Calculated properties

At the r2SCAN meta-GGA level, Ga2SiSe (space group I-42d) (+1% biaxial strain in the (100) plane) (remark: without LO-TO splitting) shows a highest phonon wavenumber at q = 0 (without LO–TO splitting) of 408 cm-1.

According to DFT (PBEsol), YTlSSe (space group P-6m2) has a mh* (harmonic average over directions) of 0.288 m_0, a G_VRH of 25.72 GPa, an E_VRH of 65.42 GPa, an elastic tensor component C11 of 79.96 GPa and an elastic tensor component C12 of 29.34 GPa.

According to PET-MAD-S 1.6 (machine-learned potential), Au2SiS3 (space group Cc) has a G_VRH of 14.48 GPa, an E_VRH of 34.82 GPa, a polycrystalline Poisson's ratio ν (Hill average) of 0.202, a longitudinal wave velocity of the polycrystalline aggregate of 2.439 km s⁻¹, a speed of sound (shear waves, polycrystal) of 1.490 km s⁻¹ and a θD from the mean sound velocity of 174.8 K.

At the r²SCAN+rVV10 level, SnPtS2TeSe (space group C2/m) (remark: doubtful: it includes the strain energy of another functional's geometry) shows an energy of mixing ΔE_mix (reference states: SnPtS2Te2 and SnPtS2Se2, both in space group P2/m) of -0.474 meV per atom.